Simulation summary

* gaseous Rh(EtCp)(CO), name: carbonyl(ethylcyclopentadienyl)rhodium: B2GP-PLYP-D3(BJ)//ωB97X-D3(BJ) (remark: a ground state's spin is unsure) electronic energy of the triplet relative to the singlet 0.33 eV
* gaseous Rh(CO)(PMe3)⁺, singlet, cation of: carbonyl(trimethylphosphine)rhodium: ωB97M-V//ωB97X-D3(BJ) electronic energy of the triplet relative to the singlet 0.45 eV
* gaseous ReS3⁺, singlet, cation of: rhenium trisulfide: ωB97M-V//ωB97X-D3(BJ) electronic energy of the triplet relative to the singlet 0.16 eV
* gaseous PtCp(OH), name: (cyclopentadienyl)(hydroxo)platinum: B2GP-PLYP-D3(BJ)//ωB97X-D3(BJ) electronic energy of the triplet relative to the singlet 0.62 eV
* gaseous RhO(OH)2⁻, singlet, anion of: dihydroxooxorhodium: r²SCAN-D4//ωB97X-D3(BJ) (remark: a ground state's spin is unsure) electronic energy of the triplet relative to the singlet -0.02 eV
* gaseous MoCp2(OH)⁺, singlet, cation of: bis(cyclopentadienyl)(hydroxo)molybdenum: r²SCAN-D4//ωB97X-D3(BJ) electronic energy of the triplet relative to the singlet 0.27 eV
* gaseous TiF3⁻, singlet, anion of: titanium trifluoride: B2GP-PLYP-D3(BJ)//ωB97X-D3(BJ) electronic energy of the triplet relative to the singlet 0.05 eV
* gaseous TaFCl3⁻, singlet, anion of: trichlorofluorotantalum: ωB97M-V//ωB97X-D3(BJ) (remark: spin-contaminated) electronic energy of the triplet relative to the singlet 0.27 eV
* gaseous Y(MeCp)2⁻, singlet, anion of: bis(methylcyclopentadienyl)yttrium: ωB97M-V//ωB97X-D3(BJ) (remark: spin-contaminated) electronic energy of the triplet relative to the singlet 0.23 eV
* gaseous Ni(NH3), name: amminenickel: ωB97M-V//ωB97X-D3(BJ) (remark: a ground state's spin is unsure; spin-contaminated) electronic energy of the triplet relative to the singlet 0.13 eV
* gaseous HfI(NMe2), name: (dimethylamido)iodohafnium: ωB97M-V//ωB97X-D3(BJ) electronic energy of the triplet relative to the singlet 0.58 eV
* gaseous ZrCl(NMe2)2⁻, singlet, anion of: chlorobis(dimethylamido)zirconium: PBE0-D3(BJ)//ωB97X-D3(BJ) electronic energy of the triplet relative to the singlet 0.17 eV
* gaseous OsO2Cl⁺, singlet, cation of: chlorodioxoosmium: ωB97M-V//ωB97X-D3(BJ) electronic energy of the triplet relative to the singlet 0.54 eV
* gaseous IrH2⁻, singlet, anion of: iridium dihydride: r²SCAN-D4//ωB97X-D3(BJ) (remark: a ground state's spin is unsure) electronic energy of the triplet relative to the singlet 0.21 eV
* gaseous ZrCl(NH2)2⁻, singlet, anion of: diamidochlorozirconium: B2GP-PLYP-D3(BJ)//ωB97X-D3(BJ) electronic energy of the triplet relative to the singlet 0.51 eV
* gaseous HfF(NH3)⁺, singlet, cation of: amminefluorohafnium: ωB97M-V//ωB97X-D3(BJ) (remark: spin-contaminated) electronic energy of the triplet relative to the singlet 0.39 eV